Calculated properties

Task: estimate the HSE result for Si on Al's site next to Y on Al's site in α-Al2O3 (R-3c) (charge 0, spin 1/2, about C3 symmetry, nucleus: O with 1 Si at 1.71 Å and 3 Al at 1.90 to 2.11 Å, 1.71 Å from the atom with the most spin, mean of 3 alike) (remark: this charge is never the stable one).
Answer: principal component of A(¹⁷O) with the smallest absolute value -36.4 MHz, ¹⁷O principal hyperfine coupling constant (middle by magnitude) -36.6 MHz, ¹⁷O A-tensor eigenvalue of largest magnitude -52.0 MHz and core contribution to the ¹⁷O Fermi contact term 3.05 MHz

Task: estimate the r²SCAN result for an O atom (bonded to 3 Ga; 2.81 Å from the defect) at an O vacancy (charge +2; the missing O was bonded to 3 Ga; nearest metals Ga at 1.8 Å, Ga at 2.0 Å, Ga at 2.3 Å, Ga at 2.5 Å and Ga at 3.2 Å) in a-In-Ga-O (cation ratio In:Ga = 1:5) (remark: such values missed their lab check; a learned potential made the glass; includes a lasting rearrangement of the glass).
Answer: NQCC C_Q for ¹⁷O 6.40 MHz and EFG asymmetry parameter η 0.41

Q: What does optB88-vdW//rev-vdW-DF2 give for the reaction Hf(N(CH3)2)3(NH3)* → Hf(N(CH3)2)3(NH2)* + H* on Hf/N-terminated HfN(100) (remark: this method puts whole depositions too far uphill)?
A: The reaction energy at infinite separation of the adsorbed species is -1.97 eV.

Q: What does HSE06-D3(BJ)//r2SCAN+rVV10 give for the reaction Sn* + 4 F* + 3 Zn(C2H5)2(g) → Sn vacancy + SnF(C2H5)3(g) + 3 ZnF(C2H5)(g) at a top Sn atom (originally bonded to 5 O and 1 F) on fluorinated rutile SnO<sub>2</sub> (110) facet with 9.3 × 10¹⁴ F atoms/cm² (1.29 nm² cell) (remark: r2SCAN+rVV10 missed its lab check on which materials etch; sensitive to the slab's thickness)?
A: The ΔE<sub>rxn</sub> per atom removed (overall reaction) is 3.88 eV.

Q: What does r²SCAN give for Li<sub>Al</sub> in InAl<sub>3</sub>P<sub>4</sub> (P-43m, #215) (an ordered alloy)?
A: The lithium Bader net charge at a total defect charge of +4 is 0.87 e, the lithium Bader net charge at a total defect charge of 0 is 0.86 e and the lithium Bader net charge at a total defect charge of -2 is 0.85 e.

Q: What does r²SCAN give for the recoil ejection of HfCl from the surface of rearranged form of bare monoclinic HfO2(001), then modified (O replaced by 2 Cl: 2.8 per nm²) (kick along the outward normal to the group HfCl as a whole with ligands that it shared with its neighbours, which has 4 Hf-O, 1 Hf-Cl and 1 Cl-Hf bonds to the surface and whose Hf lies 3.39 Å below the highest atom, 1.06 nm² cell at 0 K)?
A: The pre-recoil average Bader net charge of the chlorine atoms bonded to it is -0.67 e, the pre-recoil average Bader net charge of the hafnium atoms bonded to it is 2.56 e and the pre-recoil average Bader net charge of the oxygen atoms bonded to it is -1.27 e.

Task: estimate the DD-PBE0 on r2SCAN geometries result for an extra Pb atom in amorphous Si3N4 (charge +1, Fermi level at mid-gap, mean over cells' lowest sites) (remark: not checked against measurements; a learned potential made the glass; the guest binds to a flaw of the glass in some cells; charge or spin leaves the guest in some cells).
Answer: E<sub>sol</sub> (ref. free Pb atom) -0.13 eV

Task: estimate the harmonic transition-state theory on rev-vdW-DF2 result for the reaction MoO2(acac)2* → MoO2(CH3C(O)CC(CH3)O)(acac)* + H* on Mo(110) precovered with 14.3 Al per nm² (1.75 nm² cell, acac: acetylacetonate) (remark: this method missed its lab check on clean surfaces' barriers; the barrier may be too high, as the path starts above the reactants' lowest state; may be too fast, as any rise to the separated fragments isn't counted).
Answer: log10(k<sub>f</sub>/s⁻¹) at 200 °C 4.4, log10(k<sub>f</sub>/s⁻¹) at 300 °C 6.0, log10(k<sub>f</sub>/s⁻¹) at 400 °C 7.2 and base-10 logarithm of the reactive sticking coefficient at 300 °C 0.0

Task: estimate the r2SCAN+rVV10 result for a Ta atom (bonded to 5 N, and to F of the surface) of intact adsorbed Ta(NMe2)5 on F-terminated Si(100)-(2×1) (one F per dimer atom) (coverage 0.85 per nm²) (remark: at best metastable, as a reacted form is lower).
Answer: minimum bond distance r<sub>min</sub>(Ta–N) 1.98 Å, largest bond length d(Ta–N) 2.38 Å, Ta–F bond length to the surface 2.26 Å and height relative to the topmost heavy atom of the surface before adsorption 2.2 Å

Q: What does DD-PBE0 on HSE06 geometries give for the (Ca<sub>Ga</sub> + Li<sub>Ga</sub>) complex in hexagonal gallium mononitride (charge -2, spin 1/2, about Cs symmetry, nucleus: Li with 4 N at 1.99 to 2.07 Å, part of the defect, 2.07 Å from the atom with the most spin)?
A: The a<sub>iso</sub>(⁷Li) is -3.57 MHz, the axial component b of the ⁷Li hyperfine tensor (A∥ = A<sub>iso</sub> + 2b) is 2.57 MHz, the quadrupole coupling constant χ(⁷Li) is -0.17 MHz and the net spin within the atom's Voronoi cell is 0.003 electrons.

Task: estimate the RPBE on rescaled r2SCAN geometries result for F bound to the Ni vacancy in NiSi<sub>2</sub> (nickel disilicide) (Fm-3m, #225) (remark: not checked against measurements).
Answer: log₁₀ c<sub>v</sub> for 50% F trapping at 100 °C (c<sub>v</sub> in vacancies per host atom) -12.3, log₁₀ c<sub>v</sub> for 50% F trapping at 400 °C (c<sub>v</sub> in vacancies per host atom) -7.5 and log₁₀ c<sub>v</sub> for 50% F trapping at 800 °C (c<sub>v</sub> in vacancies per host atom) -5.2

Q: What does r²SCAN give for an O atom (neighbours Zn at 1.98 Å (which has 4 O), Zn at 1.98 Å (3 O), Zn at 2.08 Å (6 O), In at 2.23 Å (6 O); 2.5 Å from the defect) at an O vacancy holding one H (charge -1; as H on metal; the missing O was bonded to 1 In and 3 Zn; nearest metals Zn at 2.2 Å, Zn at 2.2 Å, Zn at 2.2 Å, In at 2.3 Å and Zn at 2.7 Å) in a-In-Zn-O (cation ratio In:Zn = 1:1) (remark: such values missed their lab check; a learned potential made the glass; it may ionize in a larger cell; metals trap two of the electrons, and in HSE06 such forms are almost never as stable as charge +1)?
A: The NQCC C_Q for ¹⁷O is 2.87 MHz and the EFG asymmetry parameter η is 0.74.

Q: What does HSE06 on r2SCAN+rVV10 geometries give for AlN in the NaCl (B1) structure containing 4.17% beryllium and 4.17% germanium on the metal sites (stress-free, one quasi-random Al44Be2Ge2N48 cell) (remark: the same calculation in r2SCAN+rVV10 missed its lab check)?
A: The ΔE vs. wurtzite (B4) is 351.0 meV per formula unit.

Q: What does r2SCAN ΔSCF on r2SCAN+rVV10 geometries give for a C atom (bonded to 2 H, N and C; C-N 1.48 Å, C-C 1.52 Å; one of 3 alike) of intact adsorbed Hf(NEtMe)4 on bare (100) face of TiN (coverage 0.56 per nm²) (remark: its lab check passed, but had no case like this; the hole is probably overscreened in this small cell)?
A: The C 1s binding energy (referenced to the Fermi level, calibrated to one measured line) is 286.75 eV.

Q: What does r²SCAN give for polar orthorhombic (Pca21) Hf0.5Zr0.5O2 with Be on 3.12% of the cation sites and compensating vacancies on 1.56% of the O sites ((001) film at -2% biaxial strain, one quasi-random Zr16Hf15BeO63 cell, lowest unconstrained path found for polarization reversal in 32 formula units) (remark: not checked against measurements)?
A: The polarization switching barrier is 29.2 meV per formula unit.

Task: estimate the DD-r2SCAN result for the (Si<sub>C</sub> + H<sub>i</sub>) complex in 4H-carborundum (on the quasi-cubic site of C, net spin 0 μB at charge +1 and 1 μB at charge 0, in a metastable form at charge 0) (remark: one charge is never the lowest (negative U); such barriers missed their lab check, and real ones can be far lower).
Answer: classical thermal barrier for electron capture from the 1D configuration-coordinate model, starting charge state +1 0.28 eV, Marcus electron-capture barrier, q = +1 0.09 eV, E<sub>b</sub>,p (classical, CC diagram, q = 0 before capture) 0.92 eV and Marcus hole-capture barrier, q = 0 1.04 eV

Q: What does r2SCAN ΔSCF on r2SCAN+rVV10 geometries give for an O atom (bonded to H and C, and to Si of the surface) of intact adsorbed EtOH on bare Si0.5Ge0.5(100), with buckled dimers (p(2×2)) (coverage 0.82 per nm²) (remark: one random arrangement of the alloy)?
A: The O 1s core-level binding energy (CLBE, from the surface's pre-adsorption vacuum level, aligned to one measured peak) is 539.60 eV.

Task: estimate the r2SCAN+rVV10 on r2SCAN geometries result for one additional Rh atom in an H-free amorphous SiOC network with 9% C (charge 0, mean over cells' lowest sites) (remark: not checked against measurements; the glass is a bond-switching model).
Answer: heat of solution relative to bulk Rh 2.69 eV and E<sub>sol</sub> (ref. free Rh atom) -3.10 eV

Task: estimate the transition-state theory on RPBE//r2SCAN+rVV10 result for the etch step (*O)3Si(OH) + H2O(g) + H2O(g) → (*O)2Si(OH)2 + *OH + H2O(g) (H2O breaking the Si-O back bond, with a second H2O as the proton's relay) on (10-10) α-quartz SiO<sub>2</sub> bearing 7.6 vicinal OH groups per nm² (1.31 nm² cell) (remark: r2SCAN+rVV10 missed its lab check on barriers; a lower path may exist; the products lie above the transition state).
Answer: log10(k/s⁻¹) for barrier crossing from the adsorbed state at 25 °C -38.1, log10(k/s⁻¹) for barrier crossing from the adsorbed state at 250 °C -16.4 and log10(k/s⁻¹) for barrier crossing from the adsorbed state at 600 °C -4.9

Task: estimate the B2GP-PLYP-D3(BJ)//ωB97X-D3(BJ) result for gaseous SeMe(NHtBu) (name: (tert-butylamido)(methyl)selenium) (remark: not checked against measurements).
Answer: ionization energy without geometry relaxation 8.16 eV

Q: What does RPBE on r2SCAN geometries give for Sb substituting for Os at the I2 intrinsic stacking fault on (0001) in Os (osmium) (P6<sub>3</sub>/mmc, #194) (remark: not checked against measurements; the reference site may not be converged)?
A: The E<sub>seg</sub> at the site nearest the fault plane, negative for binding is -0.955 eV.

Task: estimate the PBEsol ΔSCF on r2SCAN+rVV10 geometries result for a Cl atom (bonded to Ga) of intact adsorbed GaCl3 on clean Si-Co-Si trilayer-terminated CoSi<sub>2</sub>(111) (coverage 0.91 per nm²) (remark: its lab check passed, but had no case like this; partly dissociated, with a bond stretched by over 18%; at best metastable, as a reacted form is lower).
Answer: Cl 2p3/2 binding energy (referenced to the Fermi level, calibrated to one measured line) 198.51 eV

Task: estimate the rev-vdW-DF2 result for the reaction CH3OH* → CH3O* + H* on Ir(111) precovered with 9.7 O per nm² (1.03 nm² cell) (remark: this method missed its lab check on clean surfaces' barriers; the layer rearranges into a higher form than its reference, and a lower one may exist; the barrier may be too high, as the path starts above the reactants' lowest state; the search may have missed a lower arrangement of the layer).
Answer: transition-state energy relative to the adsorbed reactant 1.34 eV and reverse reaction barrier with respect to separately adsorbed products 0.33 eV

Q: What does TASK on r2SCAN geometries give for SnO2 (P42/mnm) with I on 1.04% of the O sites (5.7×10²⁰ cm⁻³) (periodic array of neutral dopants, at the undoped r2SCAN lattice, site symmetry m, no spin-orbit coupling) (remark: not checked against measurements; another form is close in energy, and other methods may prefer it)?
A: The band velocity at the Fermi surface normalized to the undoped band's (corrected for the dopant array's band folding) is 0.98, the Bloch spectral weight of the unfolded band at the Fermi level E<sub>F</sub> is 95 %, the projection of the band onto I atoms at the Fermi surface is 1.3 % and the percentage contribution of the replaced atom to the undoped band at the Fermi level is 0.5 %.

Task: estimate the optB88-vdW//rev-vdW-DF2 result for CH<sub>3</sub>CHCH<sub>2</sub>* → CH<sub>2</sub>CHCH<sub>2</sub>* + H* on δ-Ni<sub>2</sub>Si(100) (b < a < c), Ni-terminated, 13.4 Si nm⁻² precoverage (1.05 nm² cell) (remark: not checked against measurements; the surface itself rearranges).
Answer: reaction energy at infinite separation of the adsorbed species 0.09 eV

Q: What does r2SCAN-D4/SMD//B3LYP-D4 with no outer waters give for the aqueous equilibrium [Sc(H2PO4)(H2O)5]²⁺ + H2PO4⁻ ⇌ [Sc(H2PO4)2(H2O)4]⁺ + H2O (ligand, in any protonation state: phosphate) (remark: the same calculation in ωB97M-V/SMD missed its lab check; the method's mean absolute error on like measurements is 10.1 log units)?
A: The log₁₀ K<sub>bind</sub> (25 °C) is 10.7.

Q: What does optB88-vdW//rev-vdW-DF2 give for the reaction Rh(acac)(cod)* + O* → Rh(CH3C(O)CHC(CH2)O)(cod)* + OH* on Rh(100) (acac: acetylacetonate, cod: 1,5-cyclooctadiene) (remark: this method puts whole depositions too far uphill; a bond is so stretched that an adsorbate may be little more than its pieces)?
A: The reaction energy at infinite separation of the adsorbed species is -0.35 eV.

Q: What does r²SCAN give for rock salt GaN with Li on 4.17% of the cation sites and P on 4.17% of the cation sites (stress-free, one quasi-random Ga44Li2P2N48 cell) (remark: the same calculation in r2SCAN+rVV10 missed its lab check)?
A: The ΔE vs. wurtzite (B4) is 869.3 meV per formula unit.

Q: What does HISS give for Cu on Si's site near the interface of pseudomorphic Si0.75Ge0.25 on Si(001) (2.0 Å into the Si from interface 1, at a site bonded to 4 Si) (remark: one site in one model)?
A: The (0/-1) charge transition level above the VBM of Si<sub>0.75</sub>Ge<sub>0.25</sub> is 0.37 eV and the (-1/-2) charge transition level above the VBM of Si<sub>0.75</sub>Ge<sub>0.25</sub> is 0.82 eV.

Task: estimate the harmonic transition-state theory on rev-vdW-DF2 result for the reaction N2H4* → 2 NH2* on Ru(0001) precovered with 11.8 F per nm² (1.02 nm² cell) (remark: this method missed its lab check on clean surfaces' barriers).
Answer: log10(k<sub>f</sub>/s⁻¹) at 200 °C -2.0, log10(k<sub>f</sub>/s⁻¹) at 300 °C 0.8, log10(k<sub>f</sub>/s⁻¹) at 400 °C 2.8 and log₁₀(k_−1/s⁻¹), reverse step, per site with θ = 1 for each reacting adsorbate, T = 300 °C 3.2

Task: estimate the r²SCAN result for migration of the Br interstitial in TaC (tantalum(IV) carbide) (Fm-3m, #225) (at rest Br takes a site of C and pushes that atom out) (remark: not checked against measurements; the small cell strains the interstitial, raising its energy; the small cell strains the saddle, raising its energy; a lower path may have been missed).
Answer: migration barrier for 3D diffusion without ZPE correction 4.60 eV and zero-point-corrected energy barrier to three-dimensional migration 4.60 eV

Task: estimate the RPBE//r2SCAN+rVV10 result for the reaction 1/2 Cl2(g) → Cl(surface) on Cl-adsorbed Au(100) (θ = 17.8 Cl/nm², initially adsorbate-free surface) (1.34 nm² cell) (remark: r2SCAN+rVV10 missed its lab check; a lower structure may exist; a rebuilt layer, which a real surface needn't reach).
Answer: coverage-averaged reaction energy, 0 → this coverage -0.39 eV and ΔE<sub>r</sub> averaged over the coverage interval starting at 11.9 nm⁻² and ending at this coverage -0.21 eV